Relaxed structures from a DFT study of one triplet O2 molecule in amorphous SiOₓ with x = 1.75 (modelled as Si40O70)

They can include metastable forms, forms that only their symmetry keeps from distorting, and reference structures, such as a clean host or a free molecule. Many lattices were held, and may come from another functional. Learned potentials proposed many of the starting structures, and made any amorphous part.

A cell of the film with one added O2 (72 O and 40 Si atoms, net moment 2 μB), relaxed in r2SCAN+rVV10:
112
Lattice="11.6519 -0.2501 0.1872 -0.25 11.7529 0.1363 0.1864 0.1357 11.909" pbc="T T T"
O 5.387 3.038 0.186
O 11.426 2.789 0.533
Si 6.367 8.537 0.717
O 7.868 3.716 0.972
O 2.205 7.094 1.026
Si 11.21 4.276 1.171
O 7.875 8.45 1.311
Si 2.753 1.562 1.591
Si 9.029 4.496 1.817
O 1.262 0.96 1.919
O 8.692 6.066 2.012
O 5.375 8.255 1.976
O 2.91 3.039 2.256
O 0.301 4.706 2.414
Si 8.684 7.624 2.432
O 4.144 10.453 2.434
Si 2.174 7.854 2.473
O 10.159 8.273 2.486
O 1.072 9.056 2.508
Si 4.21 0.21 2.839
Si 4.208 8.897 2.905
Si 0.216 0.674 3.14
O 5.652 0.94 3.081
O 10.704 1.549 3.336
O 9.136 3.756 3.256
Si 11.265 9.081 3.341
O 10.998 10.682 3.325
O 1.708 6.722 3.543
Si 2.956 3.745 3.717
Si 1.176 5.185 3.684
O 8.162 1.4 3.782
O 4.37 4.543 3.834
O 7.986 7.758 3.888
Si 9.454 2.355 3.982
O 3.492 0.056 4.31
Si 6.624 1.45 4.263
O 6.689 5.526 4.526
O 4.573 8.806 4.489
O 0.984 0.791 4.573
O 6.269 2.948 4.755
O 11.233 8.455 4.831
O 2.934 2.572 4.854
Si 5.594 4.394 4.884
O 0.239 5.168 5.029
Si 7.181 6.98 5.063
Si 2.493 1.02 5.155
O 9.717 2.755 5.53
O 6.497 0.483 5.552
Si 5.327 8.186 5.792
O 2.472 5.484 6.227
O 8.197 6.722 6.314
O 4.993 4.63 6.383
Si 0.878 5.669 6.441
Si 11.142 8.215 6.424
O 4.353 7.179 6.608
O 0.454 7.214 6.708
O 5.645 9.345 6.885
O -0.065 9.904 6.878
Si 7.192 0.437 7.022
O 8.754 0.88 7.001
Si 3.896 5.678 6.96
Si 9.598 2.255 7.055
Si 9.025 7.771 7.269
O 8.232 9.212 7.322
Si 2.529 0.92 7.473
O 11.083 2.031 7.665
O 2.071 2.481 7.707
O 0.469 4.684 7.663
Si 6.863 9.976 7.751
O 6.385 1.479 7.993
O 8.796 3.282 8.025
Si 0.655 3.137 8.13
O 3.942 0.573 8.198
Si 0.003 10.614 8.324
O 1.179 11.704 8.299
O 3.678 5.452 8.533
Si 5.175 1.219 9.037
O 10.27 11.061 9.036
Si 8.931 6.898 9.418
O 0.288 9.428 9.39
O 6.63 9.813 9.365
Si 8.795 3.843 9.54
O 9.364 5.344 9.481
O 4.606 2.55 9.729
O 0.623 3.022 9.739
O 7.385 7.031 9.893
Si 3.576 5.901 10.074
O 5.782 0.247 10.197
O 7.348 3.804 10.269
O 2.214 6.733 10.349
O 4.802 6.907 10.387
O 9.754 2.998 10.509
O 9.913 7.65 10.457
Si 6.692 10.896 10.585
Si 9.797 11.31 10.587
O 8.191 11.553 10.618
Si 11.042 8.724 10.852
Si 11.146 2.361 11.004
O 3.585 4.568 11.008
O 10.879 0.778 11.093
Si 6.265 6.994 11.072
Si 4.207 3.081 11.203
O 3.279 9.748 11.229
O 2.624 10.781 11.31
O 10.256 10.01 11.448
Si 1.369 7.001 11.701
O 0.442 8.32 11.674
Si 6.874 4.095 11.807
O 3.197 2.017 11.914
O 0.393 5.733 11.875
O 6.462 5.644 11.952
O 6.377 10.159 11.982

A cell of the film with one added O2 (72 O and 40 Si atoms, net moment 2 μB), relaxed in r2SCAN+rVV10:
112
Lattice="11.6519 -0.2501 0.1872 -0.25 11.7529 0.1363 0.1864 0.1357 11.909" pbc="T T T"
O 5.391 3.03 0.198
O 11.427 2.793 0.537
Si 6.357 8.533 0.724
O 7.872 3.712 0.981
O 2.217 7.116 1.022
Si 11.211 4.277 1.181
O 7.867 8.45 1.314
Si 2.755 1.557 1.602
Si 9.03 4.498 1.825
O 1.262 0.962 1.927
O 8.69 6.069 2.017
O 5.369 8.25 1.986
O 2.914 3.039 2.257
O 0.3 4.694 2.426
Si 8.678 7.627 2.436
Si 2.173 7.862 2.477
O 10.152 8.278 2.488
O 1.066 9.059 2.516
O 4.154 10.452 2.455
Si 4.211 0.209 2.854
Si 4.207 8.894 2.921
Si 0.213 0.676 3.146
O 5.649 0.946 3.091
O 10.703 1.554 3.342
O 9.135 3.761 3.265
Si 11.259 9.084 3.346
O 10.993 10.685 3.331
O 1.705 6.721 3.537
Si 2.96 3.745 3.719
Si 1.178 5.184 3.689
O 8.162 1.402 3.785
O 4.375 4.541 3.838
O 7.981 7.76 3.893
Si 9.453 2.359 3.988
O 3.491 0.053 4.324
Si 6.626 1.452 4.27
O 6.691 5.526 4.538
O 4.566 8.791 4.505
O 0.981 0.792 4.58
O 6.274 2.949 4.766
O 11.224 8.456 4.835
O 2.933 2.571 4.855
Si 5.596 4.394 4.892
O 0.242 5.173 5.036
Si 7.183 6.981 5.073
Si 2.49 1.021 5.161
O 9.715 2.758 5.536
O 6.502 0.482 5.557
Si 5.328 8.181 5.809
O 2.475 5.494 6.232
O 8.204 6.725 6.319
O 4.991 4.625 6.389
Si 0.881 5.678 6.447
Si 11.142 8.222 6.43
O 4.364 7.176 6.639
O 0.458 7.223 6.711
O 5.645 9.346 6.897
O -0.067 9.917 6.873
Si 7.195 0.438 7.027
O 8.758 0.879 7.005
Si 3.897 5.673 6.973
Si 9.597 2.257 7.061
Si 9.027 7.775 7.277
O 8.234 9.216 7.321
Si 2.526 0.927 7.477
O 11.083 2.039 7.671
O 2.068 2.488 7.712
O 0.47 4.693 7.669
Si 6.865 9.977 7.757
O 6.39 1.484 7.995
O 8.791 3.281 8.031
Si 0.654 3.145 8.136
O 3.944 0.588 8.193
Si -0.002 10.622 8.322
O 1.18 11.707 8.309
O 3.672 5.429 8.542
Si 5.179 1.222 9.037
O 10.267 11.071 9.04
O 3.452 9.465 9.334
Si 8.929 6.9 9.427
O 0.272 9.424 9.378
O 6.643 9.807 9.372
Si 8.793 3.845 9.545
O 9.363 5.346 9.48
O 4.613 2.549 9.739
O 0.621 3.028 9.744
O 7.384 7.026 9.907
Si 3.574 5.88 10.083
O 5.783 0.241 10.19
O 7.347 3.806 10.278
O 2.214 6.716 10.355
O 4.803 6.882 10.39
O 9.753 3.002 10.515
O 9.911 7.648 10.47
O 3.289 9.685 10.527
Si 6.692 10.892 10.59
Si 9.796 11.313 10.592
O 8.189 11.551 10.631
Si 11.041 8.725 10.852
Si 11.145 2.365 11.009
O 3.581 4.552 11.024
O 10.877 0.782 11.099
Si 6.262 6.984 11.083
Si 4.212 3.068 11.215
O 10.255 10.01 11.448
Si 1.374 7.007 11.706
O 0.45 8.326 11.668
Si 6.876 4.09 11.819
O 3.206 1.996 11.923
O 0.396 5.743 11.897
O 6.461 5.639 11.969
O 6.363 10.153 11.983

A cell of the film with one added O2 (72 O and 40 Si atoms, net moment 2 μB), relaxed in r2SCAN+rVV10:
112
Lattice="11.6519 -0.2501 0.1872 -0.25 11.7529 0.1363 0.1864 0.1357 11.909" pbc="T T T"
O 5.381 3.041 0.201
O 11.454 2.771 0.541
Si 6.359 8.516 0.694
O 7.858 3.714 1.003
O 2.205 7.117 1.004
Si 11.219 4.257 1.174
O 7.878 8.37 1.241
Si 2.762 1.563 1.602
Si 9.042 4.481 1.828
O 8.412 11.429 1.764
O 1.272 0.964 1.937
O 8.737 6.054 2.03
O 5.384 8.259 1.973
O 2.919 3.045 2.254
O 0.307 4.695 2.416
Si 8.684 7.617 2.412
O 4.163 10.461 2.44
Si 2.174 7.864 2.458
O 10.139 8.308 2.477
O 1.064 9.058 2.502
O 7.924 10.763 2.666
Si 4.229 0.217 2.846
Si 4.213 8.9 2.899
O 5.672 0.948 3.086
Si 0.226 0.679 3.159
O 9.158 3.764 3.277
Si 11.261 9.085 3.341
O 11.009 10.688 3.345
O 10.708 1.549 3.362
O 1.713 6.723 3.522
Si 2.96 3.752 3.716
Si 1.181 5.189 3.68
O 8.168 1.438 3.843
O 4.368 4.561 3.831
O 7.957 7.771 3.852
Si 9.474 2.374 4.017
O 3.51 0.063 4.316
Si 6.621 1.466 4.286
O 6.689 5.531 4.514
O 4.561 8.795 4.486
O 0.998 0.796 4.59
O 6.249 2.959 4.769
O 11.227 8.441 4.824
O 2.946 2.579 4.853
Si 5.589 4.411 4.883
O 0.24 5.179 5.022
Si 7.176 6.99 5.043
Si 2.511 1.027 5.161
O 6.482 0.492 5.567
O 9.754 2.78 5.559
Si 5.324 8.189 5.791
O 2.473 5.5 6.215
O 8.207 6.736 6.28
O 4.993 4.649 6.382
Si 0.878 5.673 6.436
Si 11.143 8.216 6.42
O 4.355 7.192 6.629
O 0.452 7.215 6.711
O 5.649 9.358 6.87
O -0.056 9.908 6.862
Si 7.198 0.442 7.027
O 8.76 0.884 6.987
Si 3.891 5.688 6.961
Si 9.611 2.253 7.074
Si 9.023 7.774 7.255
O 8.234 9.217 7.309
Si 2.542 0.92 7.475
O 11.091 2.02 7.691
O 2.08 2.48 7.711
O 0.474 4.678 7.653
Si 6.866 9.979 7.742
O 6.401 1.482 8.009
Si 0.666 3.137 8.135
O 8.803 3.265 8.051
O 3.954 0.576 8.199
Si 0.009 10.614 8.311
O 1.191 11.698 8.294
O 3.656 5.434 8.527
Si 5.185 1.218 9.045
O 10.276 11.064 9.02
Si 8.912 6.897 9.401
O 0.28 9.421 9.374
O 6.631 9.806 9.355
O 9.353 5.347 9.477
Si 8.801 3.841 9.559
O 4.615 2.547 9.739
O 0.639 3.033 9.745
O 7.363 7.02 9.871
Si 3.556 5.881 10.068
O 5.784 0.238 10.201
O 7.358 3.787 10.293
O 2.197 6.718 10.339
O 4.785 6.882 10.375
O 9.89 7.661 10.436
O 9.775 3.023 10.537
Si 6.697 10.889 10.575
Si 9.8 11.312 10.569
O 8.192 11.553 10.593
Si 11.029 8.722 10.834
Si 11.164 2.362 11.007
O 3.568 4.552 11.01
O 10.882 0.781 11.074
Si 6.247 6.979 11.055
Si 4.206 3.072 11.211
O 10.255 10.013 11.433
Si 1.357 6.998 11.692
O 0.422 8.309 11.658
Si 6.874 4.09 11.826
O 3.202 2 11.921
O 6.465 5.642 11.949
O 0.391 5.724 11.883
O 6.389 10.146 11.971

A cell of the film with one added O2 (72 O and 40 Si atoms, net moment 2 μB), relaxed in r2SCAN+rVV10:
112
Lattice="11.6519 -0.2501 0.1872 -0.25 11.7529 0.1363 0.1864 0.1357 11.909" pbc="T T T"
O 5.386 3.028 0.183
O 11.45 2.783 0.513
Si 6.367 8.531 0.721
O 7.875 3.692 0.962
O 2.22 7.113 1.026
Si 11.226 4.267 1.155
O 7.873 8.451 1.317
Si 2.751 1.571 1.59
Si 9.044 4.484 1.783
O 1.253 0.993 1.924
O 8.724 6.063 1.922
O 5.373 8.247 1.978
O 2.931 3.051 2.245
O 0.302 4.691 2.407
Si 8.702 7.6 2.405
O 4.145 10.45 2.435
Si 2.177 7.859 2.48
O 10.162 8.278 2.474
O 1.077 9.061 2.514
Si 4.197 0.206 2.837
Si 4.213 8.896 2.91
Si 0.202 0.687 3.137
O 5.633 0.943 3.084
O 9.15 3.788 3.244
O 10.676 1.549 3.336
Si 11.265 9.088 3.333
O 11.004 10.69 3.301
O 1.696 6.719 3.535
O 7.654 10.435 3.601
Si 2.952 3.749 3.711
Si 1.17 5.181 3.677
O 8.13 1.461 3.773
O 4.355 4.563 3.851
O 8.024 7.654 3.871
Si 9.441 2.385 3.976
O 3.469 0.046 4.303
Si 6.598 1.458 4.269
O 4.587 8.806 4.491
O 0.964 0.799 4.574
O 6.691 5.49 4.556
O 8.352 10.397 4.607
O 2.925 2.567 4.839
O 6.214 2.933 4.785
O 11.221 8.47 4.826
Si 5.569 4.388 4.908
O 0.233 5.167 5.024
Si 2.478 1.018 5.148
Si 7.195 6.946 5.065
O 9.705 2.78 5.524
O 6.493 0.478 5.551
Si 5.346 8.177 5.785
O 2.466 5.502 6.223
O 8.193 6.716 6.334
O 4.973 4.623 6.405
Si 0.871 5.676 6.433
Si 11.134 8.224 6.418
O 4.368 7.179 6.608
O 0.447 7.221 6.697
O 5.672 9.337 6.872
O -0.072 9.911 6.875
Si 7.195 0.432 7.017
O 8.755 0.883 6.98
Si 9.595 2.26 7.043
Si 3.886 5.687 6.966
Si 9.031 7.762 7.282
O 8.247 9.203 7.366
Si 2.526 0.924 7.466
O 11.083 2.034 7.642
O 2.071 2.488 7.692
O 0.464 4.688 7.655
Si 6.872 9.972 7.758
O 6.39 1.469 7.996
O 8.794 3.277 8.024
Si 0.652 3.139 8.114
O 3.94 0.579 8.187
Si -0.004 10.622 8.32
O 1.172 11.714 8.295
O 3.66 5.461 8.535
Si 5.173 1.218 9.034
O 10.263 11.067 9.035
Si 8.949 6.883 9.428
O 0.283 9.436 9.385
O 6.611 9.814 9.367
Si 8.795 3.829 9.541
O 9.373 5.327 9.495
O 4.604 2.551 9.723
O 0.615 3.01 9.72
O 7.404 7.027 9.906
Si 3.58 5.902 10.079
O 5.773 0.249 10.2
O 7.345 3.793 10.264
O 2.228 6.747 10.356
O 4.818 6.894 10.383
O 9.749 2.975 10.508
O 9.937 7.629 10.464
Si 6.68 10.894 10.588
Si 9.789 11.304 10.587
O 8.182 11.546 10.622
Si 11.048 8.723 10.851
Si 11.148 2.348 10.994
O 3.585 4.566 11.009
O 10.878 0.766 11.098
Si 6.277 6.983 11.078
Si 4.206 3.076 11.199
O 10.244 9.999 11.443
Si 1.38 7.014 11.705
O 0.457 8.334 11.675
Si 6.875 4.081 11.804
O 3.195 2.011 11.909
O 0.411 5.74 11.879
O 6.469 5.631 11.955
O 6.364 10.151 11.983

A cell of the film with one added O2 (72 O and 40 Si atoms, net moment 2 μB), relaxed in r2SCAN+rVV10:
112
Lattice="11.6519 -0.2501 0.1872 -0.25 11.7529 0.1363 0.1864 0.1357 11.909" pbc="T T T"
O 5.424 3.066 0.208
O 11.464 2.814 0.554
Si 6.402 8.565 0.739
O 7.905 3.745 0.994
O 2.242 7.124 1.046
Si 11.248 4.302 1.192
O 7.911 8.476 1.33
Si 2.791 1.591 1.612
Si 9.067 4.524 1.838
O 1.3 0.99 1.94
O 8.732 6.094 2.033
O 5.411 8.282 1.999
O 2.949 3.067 2.277
O 0.338 4.731 2.436
Si 8.72 7.652 2.453
Si 2.21 7.882 2.495
O 10.194 8.302 2.509
O 1.108 9.084 2.53
O 4.18 10.48 2.455
Si 4.247 0.237 2.86
Si 4.244 8.924 2.928
O 5.689 0.966 3.102
Si 0.253 0.702 3.161
O 9.173 3.783 3.277
O 11.035 10.71 3.345
O 10.741 1.577 3.358
Si 11.302 9.11 3.363
O 1.744 6.748 3.563
Si 2.993 3.773 3.739
Si 1.213 5.211 3.705
O 8.198 1.427 3.804
O 4.406 4.572 3.858
O 8.02 7.785 3.907
Si 9.491 2.382 4.004
O 3.529 0.083 4.331
Si 6.66 1.477 4.285
O 6.727 5.551 4.549
O 4.608 8.835 4.512
O 1.021 0.818 4.595
O 6.304 2.974 4.776
O 2.971 2.598 4.875
Si 5.631 4.421 4.907
O 11.27 8.485 4.854
O 0.275 5.195 5.05
Si 7.216 7.007 5.084
Si 2.53 1.047 5.176
O 6.533 0.51 5.574
O 9.753 2.782 5.552
Si 5.362 8.213 5.814
O 2.507 5.51 6.249
O 8.233 6.752 6.334
O 5.029 4.656 6.406
Si 11.178 8.243 6.446
Si 0.913 5.696 6.462
O 4.388 7.206 6.629
O 0.489 7.241 6.729
O 5.68 9.371 6.907
O -0.026 9.93 6.902
Si 7.227 0.464 7.043
O 8.79 0.906 7.022
Si 3.932 5.705 6.982
Si 9.634 2.281 7.077
Si 9.06 7.801 7.289
O 8.267 9.241 7.344
Si 2.566 0.948 7.494
O 11.119 2.057 7.686
O 2.107 2.509 7.727
O 0.503 4.71 7.684
Si 6.897 10.003 7.774
O 6.421 1.507 8.015
O 8.832 3.307 8.047
O 3.978 0.602 8.22
Si 0.691 3.163 8.15
Si 0.04 10.642 8.347
O 1.215 11.733 8.321
O 3.713 5.479 8.554
Si 5.212 1.248 9.059
O 10.305 11.087 9.058
Si 8.966 6.926 9.438
O 0.326 9.458 9.415
O 6.664 9.839 9.387
O 9.398 5.372 9.499
Si 8.832 3.871 9.561
O 4.643 2.579 9.751
O 0.659 3.048 9.759
O 7.42 7.06 9.914
Si 3.612 5.93 10.095
O 5.817 0.276 10.219
O 7.385 3.831 10.291
O 2.249 6.761 10.37
O 4.837 6.936 10.407
O 9.792 3.028 10.532
O 9.95 7.677 10.476
Si 6.726 10.923 10.607
Si 9.832 11.336 10.608
O 8.225 11.578 10.639
Si 11.078 8.752 10.874
Si 11.183 2.388 11.025
O 3.622 4.597 11.03
O 10.913 0.805 11.113
Si 6.3 7.023 11.093
Si 4.244 3.11 11.225
O 3.291 9.811 11.223
O 2.612 10.809 11.43
O 10.29 10.036 11.47
Si 1.405 7.029 11.722
O 0.476 8.346 11.697
Si 6.911 4.123 11.829
O 3.234 2.046 11.936
O 0.431 5.758 11.897
O 6.497 5.673 11.972
O 6.41 10.186 12.004

A cell of the film with one added O2 (72 O and 40 Si atoms, net moment 2 μB), relaxed in r2SCAN+rVV10:
112
Lattice="11.6519 -0.2501 0.1872 -0.25 11.7529 0.1363 0.1864 0.1357 11.909" pbc="T T T"
O 5.319 3.034 0.196
O 11.357 2.75 0.522
Si 6.315 8.516 0.69
O 7.469 0.835 0.955
O 7.803 3.727 0.972
O 2.151 7.104 0.99
O 8.653 0.626 1.185
Si 11.154 4.239 1.165
O 7.822 8.416 1.279
Si 2.701 1.549 1.595
Si 8.977 4.48 1.819
O 1.207 0.963 1.935
O 5.321 8.243 1.949
O 8.665 6.054 2.023
O 2.879 3.029 2.247
O 0.257 4.651 2.403
Si 8.634 7.617 2.416
Si 2.119 7.846 2.446
O 4.112 10.445 2.434
O 10.098 8.286 2.46
O 1.016 9.047 2.497
Si 4.154 0.195 2.848
Si 4.157 8.881 2.885
O 5.582 0.941 3.117
Si 0.159 0.669 3.154
O 9.066 3.729 3.254
Si 11.209 9.072 3.328
O 10.951 10.674 3.335
O 10.64 1.536 3.353
O 1.653 6.699 3.5
Si 2.918 3.73 3.71
Si 1.131 5.161 3.661
O 8.102 1.382 3.847
O 4.326 4.536 3.83
O 7.924 7.764 3.866
Si 9.395 2.345 4.003
O 3.417 0.023 4.307
Si 6.556 1.444 4.3
O 6.644 5.521 4.511
O 4.51 8.768 4.469
O 0.924 0.794 4.589
O 2.898 2.552 4.844
O 6.221 2.949 4.775
O 11.162 8.42 4.806
Si 5.548 4.396 4.883
O 0.193 5.154 5.004
Si 7.132 6.977 5.046
Si 2.44 1.006 5.156
O 9.676 2.767 5.541
O 6.407 0.479 5.585
Si 5.272 8.173 5.778
O 2.427 5.481 6.204
O 8.158 6.72 6.286
O 4.949 4.637 6.38
Si 0.831 5.656 6.414
Si 11.095 8.199 6.403
O 4.304 7.18 6.62
O 0.403 7.197 6.685
O 5.594 9.353 6.844
O -0.074 9.886 6.831
Si 7.14 0.429 7.036
O 8.701 0.871 6.982
Si 3.843 5.676 6.955
Si 9.543 2.246 7.059
Si 8.976 7.761 7.258
O 8.174 9.196 7.321
Si 2.484 0.903 7.471
O 0.419 4.669 7.631
O 11.024 2.016 7.678
O 2.011 2.458 7.714
Si 6.802 9.961 7.738
O 6.353 1.477 8.018
O 8.732 3.262 8.03
Si 0.6 3.131 8.122
O 3.905 0.572 8.185
Si -0.028 10.578 8.285
O 1.152 11.665 8.296
O 3.61 5.428 8.521
Si 5.129 1.211 9.042
O 10.23 11.023 8.967
O 0.22 9.377 9.345
O 6.531 9.776 9.342
Si 8.861 6.874 9.401
Si 8.725 3.823 9.545
O 9.3 5.322 9.481
O 4.551 2.536 9.736
O 0.558 3.061 9.732
O 7.309 7.001 9.86
Si 3.504 5.878 10.062
O 5.727 0.228 10.195
O 7.277 3.788 10.272
O 2.138 6.705 10.328
O 4.726 6.889 10.372
O 9.83 7.634 10.446
O 9.677 2.976 10.52
Si 9.751 11.288 10.511
O 8.142 11.511 10.513
Si 6.635 10.87 10.55
Si 10.975 8.7 10.818
O 10.846 0.759 10.995
Si 11.085 2.348 10.979
O 3.515 4.549 11.003
Si 6.194 6.979 11.046
Si 4.144 3.065 11.207
O 10.203 10.002 11.397
O 0.368 8.296 11.647
Si 1.299 6.982 11.682
Si 6.806 4.089 11.809
O 3.139 1.992 11.915
O 6.391 5.639 11.94
O 0.336 5.707 11.88
O 6.344 10.14 11.956

A cell of the film with one added O2 (72 O and 40 Si atoms, net moment 2 μB), relaxed in r2SCAN+rVV10:
112
Lattice="11.7108 -0.0934 -0.024 -0.0935 11.9076 -0.0671 -0.0239 -0.0672 11.7924" pbc="T T T"
Si 10.566 4.681 -0.005
O 1.146 8.409 0
O 2.139 5.914 0.229
Si 7.893 5.983 0.163
O 11.225 6.167 0.154
O 0.188 1.273 0.408
O 4.131 4.177 0.409
O 9.01 4.832 0.417
Si 8.364 0.295 0.528
Si 5.74 3.972 0.514
O 6.449 5.419 0.596
O 10.602 10.025 0.718
O 6.853 11.474 0.836
Si 6.286 9.946 0.856
O 11.335 3.679 0.973
O 8.251 7.301 1.004
Si 0.326 2.425 1.525
O 4.813 9.898 1.544
O 1.918 2.637 1.748
O 8.942 0.976 1.888
O 5.984 3.214 1.933
Si 7.734 8.485 1.977
Si 10.486 9.834 2.33
O 2.658 8.658 2.589
O 9.043 9.17 2.65
O 11.238 1.867 2.843
O -0.018 8.975 2.82
Si 3.849 9.753 2.822
Si 2.821 3.053 3.042
Si 9.99 0.862 3.132
O 3.15 11.192 3.102
O 10.51 11.26 3.108
O 6.838 7.84 3.161
Si 5.097 3.578 3.262
O 2.107 4.429 3.512
Si 1.322 8.406 3.507
O 5.158 5.187 3.556
O 1.089 6.834 3.85
O 2.65 1.786 4.061
O 4.788 9.303 4.076
Si 3.306 0.355 4.388
O 9.209 1.264 4.503
Si 5.918 8.179 4.454
O 5.722 2.888 4.598
Si 1.883 5.613 4.569
O 4.877 0.472 4.765
O 9.483 6.674 4.846
Si 4.892 6.131 4.866
O 1.59 9.221 4.86
O 3.283 6.237 5.1
Si 5.854 1.544 5.512
O 9.942 7.569 5.543
O 2.338 11.696 5.548
O 6.925 8.777 5.592
Si 8.143 0.934 5.706
O 1.105 4.871 5.781
O 8.097 11.211 5.767
Si 1.986 10.21 6.045
O 5.504 5.395 6.16
Si 7.216 10.078 6.511
O 3.298 9.595 6.784
O 5.768 10.731 6.824
O 5.234 1.755 7.029
O 0.726 10.324 7.039
O 8.588 1.669 7.115
O 7.186 3.874 7.436
Si 0.939 4.502 7.35
Si 6.271 5.194 7.54
O 0.867 7.73 7.495
O 11.119 3.953 7.588
Si 4.46 10.282 7.66
O 1.792 3.225 7.919
O 7.181 6.499 7.85
O 7.956 9.719 7.893
Si 0.345 9.16 8.084
Si 8.219 2.854 8.208
Si 1.493 6.494 8.35
O 10.476 9.059 8.26
O 3.892 11.657 8.294
Si 4.756 1.172 8.472
O 3.118 6.642 8.471
O 9.626 5.806 8.571
Si 10.026 4.231 8.743
O 5.202 5.013 8.744
O 4.956 9.216 8.745
Si 8.36 6.753 8.945
Si 8.988 8.955 8.873
O 3.735 2.17 9.209
Si 2.176 2.546 9.348
O 1.164 9.451 9.431
O 6.023 0.973 9.471
Si 4.15 5.949 9.543
O 1.287 1.252 9.772
O 0.868 6.598 9.841
Si 7.081 2.039 10.114
O 10.628 4.05 10.257
O 4.919 7.155 10.319
Si 4.797 8.763 10.276
O 10.885 11.43 10.324
O 7.816 6.257 10.386
O 8.998 9.617 10.358
O 2.043 3.638 10.549
Si 0.637 0.327 10.939
O 3.38 9.262 10.852
Si 1.798 9.535 10.902
O 6.257 3.126 11.007
O 6.017 9.385 11.12
O 8.088 1.339 11.169
Si 3.029 4.777 11.187
Si 9.78 10.695 11.291
Si 0.904 6.774 11.447
O 1.546 11.057 11.405

A cell of the film with one added O2 (72 O and 40 Si atoms, net moment 2 μB), relaxed in r2SCAN+rVV10:
112
Lattice="11.7108 -0.0934 -0.024 -0.0935 11.9076 -0.0671 -0.0239 -0.0672 11.7924" pbc="T T T"
Si 10.553 4.658 -0.012
O 1.134 8.386 -0.006
O 11.213 6.144 0.147
O 2.127 5.891 0.222
Si 7.881 5.958 0.155
O 0.175 1.25 0.401
O 4.118 4.154 0.401
O 8.998 4.809 0.413
Si 8.351 0.273 0.52
Si 5.727 3.949 0.506
O 6.437 5.396 0.588
O 10.587 10.001 0.71
Si 6.273 9.924 0.848
O 6.84 11.452 0.827
O 11.324 3.656 0.965
O 8.237 7.279 0.993
Si 0.314 2.401 1.518
O 4.8 9.874 1.536
O 1.906 2.612 1.741
O 8.928 0.954 1.88
O 5.971 3.19 1.925
Si 7.722 8.461 1.969
Si 10.473 9.81 2.323
O 2.646 8.635 2.583
O 9.032 9.142 2.644
O 11.224 1.844 2.836
O -0.029 8.954 2.811
Si 3.837 9.73 2.814
Si 2.808 3.029 3.035
Si 9.976 0.84 3.124
O 3.138 11.169 3.095
O 10.495 11.237 3.1
O 6.823 7.816 3.151
Si 5.084 3.554 3.254
O 2.095 4.405 3.505
O 5.145 5.163 3.548
Si 1.309 8.382 3.5
O 1.076 6.81 3.841
O 2.637 1.763 4.054
O 4.776 9.28 4.069
Si 3.293 0.331 4.381
Si 5.907 8.156 4.445
O 9.195 1.241 4.495
O 5.71 2.864 4.59
Si 1.871 5.589 4.56
O 4.864 0.448 4.759
Si 4.879 6.108 4.857
O 1.575 9.195 4.854
O 9.353 6.578 5.002
O 3.271 6.215 5.091
Si 5.841 1.521 5.505
O 9.94 7.515 5.528
O 2.324 11.671 5.54
O 6.915 8.754 5.582
Si 8.13 0.911 5.699
O 1.095 4.848 5.774
O 8.085 11.187 5.761
Si 1.972 10.185 6.038
O 5.492 5.373 6.152
Si 7.204 10.054 6.503
O 3.286 9.572 6.776
O 5.756 10.707 6.816
O 5.22 1.733 7.021
O 0.712 10.3 7.033
O 8.576 1.647 7.106
Si 0.928 4.479 7.343
O 7.173 3.852 7.428
Si 6.258 5.172 7.531
O 0.853 7.707 7.488
O 11.108 3.929 7.582
Si 4.448 10.258 7.652
O 7.168 6.478 7.843
O 1.782 3.201 7.912
O 7.943 9.693 7.884
Si 0.332 9.136 8.078
Si 8.207 2.832 8.2
Si 1.481 6.471 8.343
O 10.463 9.035 8.255
O 3.88 11.633 8.286
Si 4.744 1.148 8.465
O 3.106 6.62 8.464
O 9.615 5.784 8.558
Si 10.014 4.208 8.734
O 5.189 4.991 8.735
O 4.943 9.192 8.737
Si 8.348 6.729 8.938
Si 8.975 8.931 8.867
O 3.723 2.146 9.203
Si 2.164 2.522 9.341
O 1.151 9.427 9.425
O 6.012 0.949 9.462
Si 4.138 5.927 9.535
O 1.274 1.229 9.765
O 0.855 6.575 9.835
Si 7.069 2.016 10.106
O 10.613 4.03 10.25
O 4.908 7.132 10.312
Si 4.785 8.74 10.269
O 10.873 11.406 10.317
O 7.806 6.227 10.377
O 8.984 9.595 10.351
O 2.031 3.616 10.541
O 3.368 9.24 10.845
Si 0.624 0.304 10.932
Si 1.786 9.512 10.896
O 6.244 3.103 10.999
O 6.005 9.363 11.112
O 8.076 1.317 11.161
Si 3.017 4.754 11.179
Si 9.767 10.672 11.284
Si 0.891 6.751 11.44
O 1.534 11.034 11.398
